Calculated properties

## sodium monogermanide (No. 14)
r2SCAN meta-GGA results
4s-projected electron count per Ge site in the occupied bands: 1.6
barycentre of the filled part of the Ge 4s band referenced to the valence band edge Ev: -7.21 eV
4p-projected electron count per Ge site in the occupied bands: 3.0
barycentre of the filled part of the Ge 4p band referenced to the valence band edge Ev: -1.83 eV